Formula; Case; Functional; Mixing energy relative to isostructural SnGeSe₄ and SnGeTe₄ sheets [meV per atom]
Sn₂Ge₂TeSe₇; two-dimensional crystal; MACE-MPA-0 (machine-learned potential); 10.19